compound  case  method  remark  result
elementary step Ir(CH$_2$CHCH$_2$)(CO)$_3$* → Ir(CH$_2$CCH$_2$)(CO)$_3$* + H* on CH$_2$CHCH$_2$-covered Ir(111) with 3.1 preadsorbed CH$_2$CHCH$_2$ per nm²  in-plane cell area 1.61 nm²  harmonic transition-state theory on RPBE//rev-vdW-DF2  a bond is so stretched that an adsorbate may be little more than its pieces; a ligand is bound by another atom than usual; the barrier may be far too high, as the path may not begin at the reactant's lowest pose; may be too fast, as any rise to the separated fragments isn't counted; the reactant is unbound in this method, so this means little  log10 of the forward rate constant in s⁻¹ (200 °C) 8.1; log10 of the forward rate constant in s⁻¹ (300 °C) 9.0; log10 of the forward rate constant in s⁻¹ (400 °C) 9.6
Al(C$_2$H$_5$)$_3$Cl* + Cu* → Al(C$_2$H$_5$)$_2$Cl* + Cu(C$_2$H$_5$)* step on Al/Cu-terminated θ-phase CuAl$_2$(101)  -  harmonic transition-state theory on RPBE//rev-vdW-DF2  only an estimate, as no saddle converged  log10 of the forward rate constant in s⁻¹ (200 °C, per site at unit coverages) 6.6; log10 of the forward rate constant in s⁻¹ (300 °C, per site at unit coverages) 7.5; log10 of the forward rate constant in s⁻¹ (400 °C, per site at unit coverages) 8.1; log10 of the backward rate constant in s⁻¹ (300 °C, per site at unit coverages) 4.2